Calculated properties

crystal, space group, case, theory, remark, "site energy (0.9 Å from the fault's middle towards the anion face, in cubic stacking) [eV]", "site energy (1.6 Å from the fault's middle towards the cation face, in cubic stacking) [eV]", "site energy (4.1 Å from the fault's middle towards the cation face, in cubic stacking) [eV]"
silicon carbide, P6_3mc, "substitutional B on the Si site at the (6,2) double Shockley stacking fault on the (0001) plane, 4H host, Zhdanov sequence running toward the Si-terminated surface, -1 charge state, energy zero at its bulk hexagonal site on the polar SF's lower-energy side", HSE06 on r2SCAN geometries (VASP), not checked against measurements; uncertain by about 0.01 eV from the potential step across the fault, 0.181, 0.115, 0.051